Calculated properties

| Compound | Space group | Functional | Remark | Result |
|---|---|---|---|---|
| InCdBi | Pnma | MACE-MPA-0 (machine-learned potential) | - | shear modulus (Hill average) 3.84 GPa; Young's modulus (Hill average) 11.11 GPa; Poisson's ratio (Hill average) 0.446; longitudinal speed of sound in a polycrystal 2.177 km/s; transverse speed of sound in a polycrystal 0.678 km/s; elastic Debye temperature 74.95 K |
| BaSrCa₂S₈ | P422 | SevenNet-l3i5 (machine-learned potential) | - | shear modulus (Hill average) 21.64 GPa; Young's modulus (Hill average) 55.43 GPa; elastic constant C11 67.73 GPa; elastic constant C12 45.46 GPa; elastic constant C13 20.40 GPa; elastic constant C33 73.44 GPa |
| K2NiF4-type Ba₂SnO₄ | - | PET-OMAD-S (machine-learned potential) | - | shear modulus (Hill average) 51.92 GPa; Young's modulus (Hill average) 133.5 GPa; elastic constant C11 187.4 GPa; elastic constant C12 49.92 GPa; elastic constant C13 67.31 GPa; elastic constant C33 193.4 GPa |
| Li3VSSe3 | R3m | PBEsol | - | shear modulus (Hill average) 4.72 GPa; Young's modulus (Hill average) 12.40 GPa; elastic constant C11 16.56 GPa; elastic constant C12 5.82 GPa; elastic constant C13 10.03 GPa |
| Mg₂Pt₉Au | P4/mmm | PET-OMat-S (machine-learned potential) | - | shear modulus (Hill average) 59.95 GPa; Young's modulus (Hill average) 162.6 GPa; elastic constant C11 239.3 GPa; elastic constant C12 170.9 GPa; elastic constant C13 158.9 GPa; elastic constant C33 242.4 GPa |
| Ni₆AlTe₂ | I4mm | PET-OMat-S (machine-learned potential) | - | shear modulus (Hill average) 47.28 GPa; Young's modulus (Hill average) 124.9 GPa; elastic constant C11 175.7 GPa; elastic constant C12 71.13 GPa; elastic constant C13 99.38 GPa; elastic constant C33 156.3 GPa |
| L12 VPt₃ | - | MEAM (force field) | - | shear modulus (Hill average) 82.46 GPa; Young's modulus (Hill average) 225.6 GPa; elastic constant C11 359.2 GPa; elastic constant C12 246.2 GPa; elastic constant C44 106.3 GPa; Poisson's ratio (Hill average) 0.368 |
| MgHg₅S₂Te₄ | P3m1 | PBEsol | - | shear modulus (Hill average) 13.12 GPa; Young's modulus (Hill average) 35.81 GPa; elastic constant C11 66.12 GPa; elastic constant C12 34.51 GPa; elastic constant C13 30.47 GPa; elastic constant C33 73.10 GPa |
| Sc6P2SbAs3 | Cm | PET-OMat-S (machine-learned potential) | - | shear modulus (Hill average) 47.03 GPa; Young's modulus (Hill average) 118.7 GPa; Poisson's ratio (Hill average) 0.262; longitudinal speed of sound in a polycrystal 5.679 km/s; transverse speed of sound in a polycrystal 3.226 km/s; elastic Debye temperature 388.5 K |
| TiTa₄Co₅ | P4/mmm | PET-OMat-S (machine-learned potential) | - | shear modulus (Hill average) 45.95 GPa; Young's modulus (Hill average) 127.7 GPa; elastic constant C11 235.1 GPa; elastic constant C12 139.4 GPa; elastic constant C13 194.6 GPa; elastic constant C33 271.5 GPa |
| MgTaBi | P4/nmm | PET-OMat-S (machine-learned potential) | doubtful: the cell is unstable against strain in DFT | shear modulus (Hill average) 19.79 GPa; Young's modulus (Hill average) 54.38 GPa; elastic constant C11 102.7 GPa; elastic constant C12 95.10 GPa; elastic constant C13 39.85 GPa; elastic constant C33 104.5 GPa |
| BaSiOSe₂ | P2₁2₁2₁ | SevenNet-0 (machine-learned potential) | - | shear modulus (Hill average) 9.63 GPa; Young's modulus (Hill average) 25.32 GPa; Poisson's ratio (Hill average) 0.314; longitudinal speed of sound in a polycrystal 2.898 km/s; transverse speed of sound in a polycrystal 1.509 km/s; elastic Debye temperature 168.3 K |